Simulation summary

r2SCAN predicts that orthorhombic Ta3Co6Ga2Al (Immm, no. 71) has a mean energy for a set of vacant lattice sites of 1.81 eV.
HSE06 gives monoclinic Ca3Sc4O9 (C2/m, no. 12) a calculated minimum direct band gap of 4.77 eV, a mass density of 3.80 g/cm3 and a formation energy with respect to competing phases of 30 meV per atom.
r2SCAN gives cubic Bi3Ni3O11 (Pn-3, no. 201) (remark: the magnetic order is undecided) a largest site-resolved magnetic moment of 0.11 μ_B, a magnetisation μ0M of 0.03 T and an energy change from FM to the most stable non-FM ordering of 4 meV per magnetic atom.
r2SCAN gives triclinic calcium silicofluoride (P-1, no. 2) an incompressibility of 59 GPa.
r2SCAN gives tetragonal Zr4MoC5 (I4/m, no. 87) a net magnetization of 0.0 Bohr magnetons per atom.
r2SCAN gives orthorhombic Li4MgPd4Ga (Cmmm, no. 65) a shear modulus μ of 31 GPa and a Young's modulus of 76 GPa.
r2SCAN predicts that cubic manganese monoarsenide (Fm-3m, no. 225) has a mass density of 6.04 g/cm3, a formation energy with respect to competing phases of 48 meV per atom, an E_coh of 3.45 eV atom⁻¹ and an electronic density of states at the Fermi level N(EF) of 0.30 per eV per atom. Measurements on MnAs (P63/mmc) find a density of 6.18 g/cm³.
r2SCAN predicts that Ba6MgPd2W3O18 (I4/mmm) has a mean atomic volume of 14 Å3/atom.
r2SCAN predicts that trigonal Ba5LaZn2Ta4O18 (P3, no. 143) has a shear modulus μ of 66 GPa and a Young's modulus of 173 GPa.
r2SCAN predicts that Sc3NiPt2 (P-3m1) has a shear modulus μ of 45 GPa and a Young's modulus of 121 GPa.
LDA predicts that tetragonal TaPd2Pt (I4/mmm, no. 139) has a net magnetization of 0.0 Bohr magnetons per atom.
r2SCAN gives hexagonal Tl2Nb3HS6 (P6_3/mcm, no. 193) a mass density of 5.99 g/cm3, a formation energy with respect to competing phases of 11 meV per atom, an E_coh of 4.67 eV atom⁻¹ and an electronic density of states at the Fermi level N(EF) of 0.13 per eV per atom.
r2SCAN+U gives triclinic Ba2Sr2Ni8V8O31F (P1, no. 1) an incompressibility of 98 GPa.
r2SCAN+U predicts that tetragonal FeGaCrO4 (P4_122, no. 91) has a shear modulus μ of 82 GPa and a Young's modulus of 217 GPa.
r2SCAN gives the (001) surface of Ti2NiAg2 (I4/mmm) a surface formation energy of 0.9 J m-2.
r2SCAN+rVV10 predicts that tetragonal Li2Mg10N3F13 (I4/mmm, no. 139) has an EST(h⁺) of 1.38 eV and a hole polaron level above the VBM of 2.81 eV.
HSE06 gives monoclinic CaMgCd2S4 (Pc, no. 7) a net magnetization of 0.0 Bohr magnetons per atom.
r2SCAN predicts that tetragonal YHfAg6 (P4mm, no. 99) (remark: the magnetic order is undecided) has a net magnetization of 0.0 Bohr magnetons per atom.
r2SCAN+rVV10 gives Ga2Al2Ge9SiO26 (P-1) a calculated band-gap energy of 3.2 eV.
r2SCAN predicts that monoclinic CaZr20Nb6N27 (C2/m, no. 12) has a mean atomic volume of 12 Å3/atom.
r2SCAN gives the (110) surface of BaPtGe (P213) a surface formation energy of 0.8 J m-2.
r2SCAN gives a (010)-oriented monoclinic BaCuGa surface (C2/m, no. 12) an electron work function of 1.9 eV.
r2SCAN+rVV10 gives a (331)-oriented cubic RhPdIn2 surface (Fm-3m, no. 225) an electron work function of 4.6 eV.
r2SCAN+D4 gives La7O8Te2 (I4/mmm) a net magnetization of 0.0 Bohr magnetons per atom.